Computed values

Calculations on tris(methylcyclopentadienyl)yttrium adsorbed on a full inhibitor layer of aniline (bound by aniline → C6H6N* + ½ H2; 2.7 per nm²) on clean W(110) surface (1.48 nm² surface unit cell) with transition-state theory on rev-vdW-DF2//r²SCAN+rVV10 (remark: not checked against measurements; with estimated vibrations) yield an Arrhenius activation energy of molecular desorption at 250 °C of 0.77 eV, a decadic logarithm of the molecular desorption rate constant in s⁻¹ at 150 °C of 9.0, a decadic logarithm of the molecular desorption rate constant in s⁻¹ at 250 °C of 10.8 and a decadic logarithm of the molecular desorption rate constant in s⁻¹ at 350 °C of 12.0.
Calculations on (1,3-cyclohexadiene)(p-cymene)ruthenium adsorbed on a full inhibitor layer of aniline (bound by aniline → C6H6N* + ½ H2; 4.5 per nm²), less one molecule per cell, on bare TiN(100) surface (1.78 nm² surface unit cell) with transition-state theory on r²SCAN+rVV10 (remark: not checked against measurements; its electronic state is in doubt; with estimated vibrations) yield an Arrhenius activation energy of molecular desorption at 250 °C of 0.83 eV, a log10(A_des / s⁻¹) for molecular desorption at 250 °C of 18.9, a decadic logarithm of the molecular desorption rate constant in s⁻¹ at 150 °C of 9.0, a decadic logarithm of the molecular desorption rate constant in s⁻¹ at 250 °C of 10.9 and a decadic logarithm of the molecular desorption rate constant in s⁻¹ at 350 °C of 12.2.
Calculations on HfCl4 adsorbed on dried a-SiO2 substrate with strained Si exposed at the surface and free OH at 1.4 groups/nm² (1.45 nm² surface unit cell) with transition-state theory on rev-vdW-DF2//r²SCAN+rVV10 (remark: not checked against measurements; one patch of a glass that a learned potential made; the slab has a lower form) yield an Arrhenius activation energy of molecular desorption at 250 °C of 0.89 eV, a decadic logarithm of the molecular desorption rate constant in s⁻¹ at 150 °C of 6.5, a decadic logarithm of the molecular desorption rate constant in s⁻¹ at 250 °C of 8.6, a decadic logarithm of the molecular desorption rate constant in s⁻¹ at 350 °C of 9.9 and a decadic logarithm of the molecular desorption rate constant in s⁻¹ at 450 °C of 10.9.
Calculations on H2O adsorbed on a full inhibitor layer of bis(dimethylamino)dimethylsilane (bound by SiMe2(NMe2)2 → SiC6H17N2* + ½ H2; 1.2 per nm²) on bare Pt(111) (1.67 nm² cell) with transition-state theory on r²SCAN+rVV10 (remark: this method missed its lab check on layers' densities and losses) yield an Arrhenius activation energy of molecular desorption at 250 °C of 0.46 eV, a log10(A_des / s⁻¹) for molecular desorption at 250 °C of 14.1, a decadic logarithm of the molecular desorption rate constant in s⁻¹ at 150 °C of 8.6, a decadic logarithm of the molecular desorption rate constant in s⁻¹ at 250 °C of 9.7, a decadic logarithm of the molecular desorption rate constant in s⁻¹ at 350 °C of 10.4 and a decadic logarithm of the molecular desorption rate constant in s⁻¹ at 450 °C of 10.8.
Calculations on methoxo(methyl)bis(methylcyclopentadienyl)hafnium adsorbed on OH-functionalized 4H-SiC(0001) with one group on each top-layer Si atom (0.98 nm² surface unit cell) with transition-state theory on ωB97M-V//r²SCAN+rVV10 (remark: not checked against measurements; on the hexagonally stacked one of this polytype's two terraces) yield an Arrhenius activation energy of molecular desorption at 250 °C of 0.82 eV, a decadic logarithm of the molecular desorption rate constant in s⁻¹ at 150 °C of 8.8, a decadic logarithm of the molecular desorption rate constant in s⁻¹ at 250 °C of 10.7, a decadic logarithm of the molecular desorption rate constant in s⁻¹ at 350 °C of 12.0 and a decadic logarithm of the molecular desorption rate constant in s⁻¹ at 450 °C of 12.9.
Calculations on H2 adsorbed on β-Si3N4(0001) with 6.0 OH and 6.0 NH per nm², carrying the product of O-H* + MoCp2H2 → O-MoH(C5H5)2* + H2 (1.50 nm² cell) with transition-state theory on optB88-vdW//r²SCAN+rVV10 (remark: not checked against measurements; the slab has a lower form) yield an Arrhenius activation energy of molecular desorption at 250 °C of 0.01 eV, a decadic logarithm of the molecular desorption rate constant in s⁻¹ at 150 °C of 12.4, a decadic logarithm of the molecular desorption rate constant in s⁻¹ at 250 °C of 12.4, a decadic logarithm of the molecular desorption rate constant in s⁻¹ at 350 °C of 12.4 and a decadic logarithm of the molecular desorption rate constant in s⁻¹ at 450 °C of 12.4.
With transition-state theory on r²SCAN+rVV10, we obtain for RuO4 adsorbed on a full inhibitor layer of thiophene (bound by thiophene → C4H3S* + ½ H2; 4.7 per nm²) on bare Cu(111) (1.48 nm² cell) (remark: not checked against measurements; it binds more strongly between the inhibitors; the adsorbed precursor is ionized, so this holds only at about one per cell; with estimated vibrations) an Arrhenius activation energy of molecular desorption at 250 °C of 0.90 eV, a log10(A_des / s⁻¹) for molecular desorption at 250 °C of 15.4, a decadic logarithm of the molecular desorption rate constant in s⁻¹ at 150 °C of 4.7, a decadic logarithm of the molecular desorption rate constant in s⁻¹ at 250 °C of 6.7 and a decadic logarithm of the molecular desorption rate constant in s⁻¹ at 350 °C of 8.1.
Calculations on H2O adsorbed on a full inhibitor layer of CF3COOH (bound by CF3COOH + OH* → C2O2F3* + H2O; 4.2 per nm²) on a-HfO2 with an OH site density of 6.7 sites/nm² (1.19 nm² surface unit cell) with transition-state theory on rev-vdW-DF2//r²SCAN+rVV10 (remark: r2SCAN+rVV10 missed its lab check on layers' densities and losses; one patch of a glass that a learned potential made) yield an Arrhenius activation energy of molecular desorption at 250 °C of 0.99 eV, a decadic logarithm of the molecular desorption rate constant in s⁻¹ at 150 °C of 4.8, a decadic logarithm of the molecular desorption rate constant in s⁻¹ at 250 °C of 7.0, a decadic logarithm of the molecular desorption rate constant in s⁻¹ at 350 °C of 8.6 and a decadic logarithm of the molecular desorption rate constant in s⁻¹ at 450 °C of 9.7.
Calculations on MoOCl4 adsorbed on OH/H-terminated Si(100)-(2×1) (one of each per dimer, all OH on the same side of the dimer row) (1.18 nm² surface unit cell) with transition-state theory on HSE06-D3(BJ)//r²SCAN+rVV10 (remark: not checked against measurements; an electron probably moves on adsorption; its electronic state is in doubt) yield an Arrhenius activation energy of molecular desorption at 250 °C of 1.29 eV, a decadic logarithm of the molecular desorption rate constant in s⁻¹ at 150 °C of 1.6, a decadic logarithm of the molecular desorption rate constant in s⁻¹ at 250 °C of 4.6, a decadic logarithm of the molecular desorption rate constant in s⁻¹ at 350 °C of 6.6 and a decadic logarithm of the molecular desorption rate constant in s⁻¹ at 450 °C of 8.0.
Calculations on HfCl4 adsorbed on a full inhibitor layer of butylphosphonic acid (bound by BuPO3H2 + OH* → PC4H10O3* + H2O; 1.4 per nm²) on amorphous WO3 surface bearing 4.1 OH groups per square nanometer, a model of the native oxide on W metal (1.46 nm² surface unit cell) with transition-state theory on HSE06-D3(BJ)//r²SCAN+rVV10 (remark: not checked against measurements; one patch of a glass that a learned potential made; the adsorbed precursor has a lower state, perhaps behind a barrier; with estimated vibrations) yield an Arrhenius activation energy of molecular desorption at 250 °C of 1.22 eV, a decadic logarithm of the molecular desorption rate constant in s⁻¹ at 150 °C of 2.8, a decadic logarithm of the molecular desorption rate constant in s⁻¹ at 250 °C of 5.6 and a decadic logarithm of the molecular desorption rate constant in s⁻¹ at 350 °C of 7.5.
With transition-state theory on optB88-vdW//r²SCAN+rVV10, we obtain for MoO2Cl2 adsorbed on 0.50 ML O/Mo(110) in the (2×1) phase (3-fold hollow sites) (1.12 nm² surface unit cell) (remark: not checked against measurements; a bond of the adsorbed molecule is much longer than in the gas) an Arrhenius activation energy of molecular desorption at 250 °C of 2.09 eV, a decadic logarithm of the molecular desorption rate constant in s⁻¹ at 150 °C of -6.7, a decadic logarithm of the molecular desorption rate constant in s⁻¹ at 250 °C of -1.9, a decadic logarithm of the molecular desorption rate constant in s⁻¹ at 350 °C of 1.3 and a decadic logarithm of the molecular desorption rate constant in s⁻¹ at 450 °C of 3.6.
With transition-state theory on optB88-vdW//r²SCAN+rVV10, we obtain for H2O adsorbed on a full inhibitor layer of acetylacetone (enol) (bound by Hacac → C5H7O2* + ½ H2; 2.7 per nm²) on clean Co(0001) surface (1.47 nm² surface unit cell) (remark: r2SCAN+rVV10 missed its lab check on layers' densities and losses) an Arrhenius activation energy of molecular desorption at 250 °C of 0.24 eV, a decadic logarithm of the molecular desorption rate constant in s⁻¹ at 150 °C of 11.5, a decadic logarithm of the molecular desorption rate constant in s⁻¹ at 250 °C of 12.0, a decadic logarithm of the molecular desorption rate constant in s⁻¹ at 350 °C of 12.4 and a decadic logarithm of the molecular desorption rate constant in s⁻¹ at 450 °C of 12.6.
With transition-state theory on r²SCAN+rVV10, we obtain for dimethylbis(methylcyclopentadienyl)hafnium adsorbed on a full inhibitor layer of aniline (bound by aniline → C6H6N* + ½ H2; 1.9 per nm²), less one molecule per cell, on clean Ru(0001) surface (1.57 nm² surface unit cell) (remark: not checked against measurements; with estimated vibrations) an Arrhenius activation energy of molecular desorption at 250 °C of 2.50 eV, a log10(A_des / s⁻¹) for molecular desorption at 250 °C of 19.7, a decadic logarithm of the molecular desorption rate constant in s⁻¹ at 150 °C of -10.1, a decadic logarithm of the molecular desorption rate constant in s⁻¹ at 250 °C of -4.4 and a decadic logarithm of the molecular desorption rate constant in s⁻¹ at 350 °C of -0.5.
Calculations on bis(ethylcyclopentadienyl)ruthenium adsorbed on θ-TaN(0001) slab with a complete layer of NH sitting where the next N atoms would be (0.89 nm² surface unit cell) with transition-state theory on rev-vdW-DF2//r²SCAN+rVV10 (remark: not checked against measurements; a structure isn't fully relaxed; crowded by its periodic images; its electronic state is in doubt) yield an Arrhenius activation energy of molecular desorption at 250 °C of 0.78 eV, a decadic logarithm of the molecular desorption rate constant in s⁻¹ at 150 °C of 8.2, a decadic logarithm of the molecular desorption rate constant in s⁻¹ at 250 °C of 10.0, a decadic logarithm of the molecular desorption rate constant in s⁻¹ at 350 °C of 11.2 and a decadic logarithm of the molecular desorption rate constant in s⁻¹ at 450 °C of 12.1.
Calculations on H2 adsorbed on hydroxylated monoclinic ZrO2(-111), with 4.5 bridging OH per nm², carrying the product of O-H* + Ru(dmpd)2 → O-Ru(dmpd)* + Hdmpd (1.33 nm² surface unit cell) with transition-state theory on r²SCAN+rVV10 (remark: not checked against measurements; includes a rearrangement of the surface; the precursor's own reaction is doubtful) yield an Arrhenius activation energy of molecular desorption at 250 °C of 0.37 eV, a log10(A_des / s⁻¹) for molecular desorption at 250 °C of 15.8, a decadic logarithm of the molecular desorption rate constant in s⁻¹ at 150 °C of 11.3, a decadic logarithm of the molecular desorption rate constant in s⁻¹ at 250 °C of 12.2, a decadic logarithm of the molecular desorption rate constant in s⁻¹ at 350 °C of 12.7 and a decadic logarithm of the molecular desorption rate constant in s⁻¹ at 450 °C of 13.1.
Calculations on tricarbonyl(cycloheptatriene)molybdenum adsorbed on wz-CoO(0001) with 5.7 bridging OH nm⁻², as a model of the native oxide on cobalt (1.40 nm² surface unit cell) with transition-state theory on r²SCAN+rVV10 (remark: not checked against measurements; includes a rearrangement of the surface; the adsorbed molecule has a nearly broken bond) yield an Arrhenius activation energy of molecular desorption at 250 °C of 1.24 eV, a log10(A_des / s⁻¹) for molecular desorption at 250 °C of 17.6, a decadic logarithm of the molecular desorption rate constant in s⁻¹ at 150 °C of 2.8, a decadic logarithm of the molecular desorption rate constant in s⁻¹ at 250 °C of 5.7, a decadic logarithm of the molecular desorption rate constant in s⁻¹ at 350 °C of 7.6 and a decadic logarithm of the molecular desorption rate constant in s⁻¹ at 450 °C of 8.9.
With transition-state theory on optB88-vdW//r²SCAN+rVV10, we obtain for tricarbonyl(2,3-dimethylbutadiene)ruthenium adsorbed on clean a-Al2O3 surface (1.11 nm² surface unit cell) (remark: not checked against measurements; one patch of a glass that a learned potential made) an Arrhenius activation energy of molecular desorption at 250 °C of 1.21 eV, a decadic logarithm of the molecular desorption rate constant in s⁻¹ at 150 °C of 4.9, a decadic logarithm of the molecular desorption rate constant in s⁻¹ at 250 °C of 7.7, a decadic logarithm of the molecular desorption rate constant in s⁻¹ at 350 °C of 9.6 and a decadic logarithm of the molecular desorption rate constant in s⁻¹ at 450 °C of 10.9.
With transition-state theory on rev-vdW-DF2//r²SCAN+rVV10, we obtain for bis(ethylcyclopentadienyl)ruthenium adsorbed on a full inhibitor layer of (dimethylamino)trimethylsilane (bound by SiMe3(NMe2) + H* → SiC3H9* + C2H7N; 2.7 per nm²) on amorphous MoO3, OH coverage 4.1 nm⁻² (native MoOx model) (1.46 nm² surface unit cell) (remark: not checked against measurements; one patch of a glass that a learned potential made; with estimated vibrations) an Arrhenius activation energy of molecular desorption at 250 °C of 0.58 eV, a decadic logarithm of the molecular desorption rate constant in s⁻¹ at 150 °C of 11.3 and a decadic logarithm of the molecular desorption rate constant in s⁻¹ at 250 °C of 12.6.
With transition-state theory on rev-vdW-DF2//r²SCAN+rVV10, we obtain for bis(ethylcyclopentadienyl)ruthenium adsorbed on a full inhibitor layer of (dimethylamino)trimethylsilane (bound by SiMe3(NMe2) → SiC5H14N* + ½ H2; 2.0 per nm²), less one molecule per cell, on bare (001) surface of tetragonal β-Mo2N-type W2N (1.46 nm² surface unit cell) (remark: not checked against measurements; its electronic state is in doubt; the slab has a lower form; with estimated vibrations) an Arrhenius activation energy of molecular desorption at 250 °C of 0.99 eV, a decadic logarithm of the molecular desorption rate constant in s⁻¹ at 150 °C of 7.7, a decadic logarithm of the molecular desorption rate constant in s⁻¹ at 250 °C of 10.0 and a decadic logarithm of the molecular desorption rate constant in s⁻¹ at 350 °C of 11.5.